Computed values

Within r2SCAN, a neutral Ga vacancy in LiSc3Rh8Ga4 (Pm-3m) is found to have a net moment change per monovacancy (ΔM$_{vac}$) of 0.00 μB.

Within r2SCAN, a neutral tellurium-site vacancy (VTe) in rhombohedral Sc$_{2}$SiTe (R$\bar{3}$m, #166) is found to have a net moment change per monovacancy (ΔM$_{vac}$) of 0.00 μB.

Within r2SCAN, a neutral N vacancy in ZnGa26N27 (F-43m) is found to have a net moment change per monovacancy (ΔM$_{vac}$) of 0.00 μB.

Within r2SCAN+rVV10, a neutral tellurium-site vacancy (VTe) in rhombohedral Li$_{2}$Mg$_{2}$GeTe (R$\bar{3}$m, #166) is found to have a net moment change per monovacancy (ΔM$_{vac}$) of 0.00 μB.